OFR2 run on Hf2VNbN4 (space group P3m1) finished: density of states within about 0.2 eV of the Fermi level = 0.356 states/eV per atom
LDA run on O4 S2 Ti3 (space group C2/m) (remark: doubtful: it includes the strain energy of another functional's geometry) finished: formation energy = -2.62 eV per atom
LDA run on ordered Cd0.2Hg0.8Se0.4Te0.6 (space group I-4m2) finished: formation energy = -0.16 eV per atom
MS-B86bl run on Pt1 Ta1 (space group P4/nmm), +3% biaxial strain in the (100) plane finished: density of states within about 0.2 eV of the Fermi level = 0.463 states/eV per atom, mean Fermi velocity = 5.656 10⁵ m/s, energy relative to the unstrained cell = 19.95 meV/atom, mean in-plane stress, positive in tension = 5.881 GPa